* PdSi4P4 [P1]: r²SCAN interband threshold energy Eib 0.37 eV, solar absorptance of an opaque sample 57 %, visible transmittance T_vis at a film thickness of 10 nm 29 %, width of the photon-energy range with hyperbolic dispersion 0.00 eV, absorptive part ε2 of the interband dielectric function averaged from 800 to 2500 nm 9.7
* TiRhZnAl [F-43m]: r²SCAN interband threshold energy Eib 0.97 eV, solar absorptance of an opaque sample 44 %, visible transmittance T_vis at a film thickness of 10 nm 23 %, absorptive part ε2 of the interband dielectric function averaged from 800 to 2500 nm 20
* Cs2PdI6 [Fm-3m]: r2SCAN+rVV10 interband threshold energy Eib 0.64 eV, solar absorptance of an opaque sample 72 %, visible transmittance T_vis at a film thickness of 10 nm 87 %, absorptive part ε2 of the interband dielectric function averaged from 800 to 2500 nm 7.4
* ScPS [Pnma]: r²SCAN interband threshold energy Eib 0.54 eV, solar absorptance of an opaque sample 60 %, visible transmittance T_vis at a film thickness of 10 nm 34 %, width of the photon-energy range with hyperbolic dispersion 0.00 eV, absorptive part ε2 of the interband dielectric function averaged from 800 to 2500 nm 4.4